[r2SCAN+rVV10] wurtzite GaN doped with 16.7% Er on the cation sites, stress-free, single Ga40Er8N48 special quasirandom structure, collective polarization reversal through the hexagonal-BN-like intermediate: mean anion–cation relative displacement = 1.238 Å, average effective charge carried by an anion during switching = -2.99 e
[r2SCAN+rVV10] V-doped polar orthorhombic (Pca2_1) HfO2 with V on 12.5% of the cation sites and compensating vacancies on 3.12% of the cation sites, σ = 0, Hf27V4O64 SQS (one configuration), homogeneous P reversal through P4_2/nmc (remark: the tetragonal structure is distorted): mean anion–cation relative displacement = 0.441 Å, average effective charge carried by an anion during switching = -1.87 e
[r2SCAN+rVV10] polar orthorhombic (Pca21) HfO2 with Mg on 3.12% of the cation sites and compensating vacancies on 1.56% of the O sites, (111) film at -2% biaxial strain, one quasi-random Hf31MgO63 cell, uniform polarization reversal with the polar and spacer layers swapping roles: mean anion–cation relative displacement = 0.574 Å, average effective charge carried by an anion during switching = -1.95 e
[r2SCAN+rVV10] polar Pca2₁ Hf0.5Zr0.5O2 containing Ga on 6.25% of cation sites together with compensating O-site vacancies on 1.56% of O sites, (001) film, -1% biaxial strain, Hf15Zr15Ga2O63 SQS cell, homogeneous polarization switching with polar and spacer layers interchanged: mean anion–cation relative displacement = 0.505 Å, average effective charge carried by an anion during switching = -2.00 e
[r2SCAN+rVV10] polar Pca2₁ ZrO2 containing Sc on 6.25% of cation sites together with compensating O-site vacancies on 1.56% of O sites, ε = 0% (biaxial), (111) film, Zr30Sc2O63 SQS supercell, uniform P reversal along the tetragonal-mediated path: mean anion–cation relative displacement = 0.540 Å, average effective charge carried by an anion during switching = -1.97 e
[r2SCAN+rVV10] polar Pca2₁ Hf0.5Zr0.5O2 containing Sb on 12.5% of cation sites together with compensating O-site vacancies on 3.12% of O sites, σ = 0, Hf14Zr14Sb4O62 SQS (one configuration), homogeneous P reversal through P4_2/nmc: mean anion–cation relative displacement = 0.441 Å, average effective charge carried by an anion during switching = -1.87 e
[r2SCAN+rVV10] polar orthorhombic (Pca21) Hf0.5Zr0.5O2 with Sc on 12.5% of the cation sites and Nb on 12.5% of the cation sites, stress-free, one quasi-random Hf12Zr12Sc4Nb4O64 cell, uniform polarization reversal through the tetragonal structure: mean anion–cation relative displacement = 0.574 Å, average effective charge carried by an anion during switching = -1.98 e
[r2SCAN+rVV10] ZrO2:(La,Ta) in the polar Pca2₁ phase, on 12.5% and 12.5% of cation sites respectively, σ = 0, Zr24La4Ta4O64 SQS (one configuration), homogeneous P reversal through P4_2/nmc (remark: the polar phase is strongly distorted): mean anion–cation relative displacement = 0.429 Å, average effective charge carried by an anion during switching = -1.98 e
[r2SCAN+rVV10] polar orthorhombic (Pca21) HfO2, (111) film at -1% biaxial strain, uniform polarization reversal with the polar and spacer layers swapping roles: mean anion–cation relative displacement = 0.586 Å, average effective charge carried by an anion during switching = -1.95 e
[r2SCAN+rVV10] polar orthorhombic HfO2 (S.G. 29, Pca21), 3.12% O site vacancies, uncompensated, (111) film at -2% biaxial strain, Hf32O62 cell, uniform polarization reversal with oxygen crossing the cation planes, through Pbcm: mean anion–cation relative displacement = 0.654 Å, average effective charge carried by an anion during switching = -2.05 e
[r2SCAN+rVV10] HfO2 in the polar orthorhombic Pca2_1 structure with Ce replacing 6.25% of the cations, the dopants filling adjacent (001) cation planes of the polar phase in turn, zero stress, Hf30Ce2O64 supercell, homogeneous polarization switching via the tetragonal phase: mean anion–cation relative displacement = 0.559 Å, average effective charge carried by an anion during switching = -1.94 e
[r2SCAN+rVV10] Pca2₁ HfO2 with 9.38% Ce on the cation sites, stress-free cell, one SQS of composition Hf29Ce3O64, uniform +P to -P reversal, polar ↔ spacer layers: mean anion–cation relative displacement = 0.546 Å, average effective charge carried by an anion during switching = -1.94 e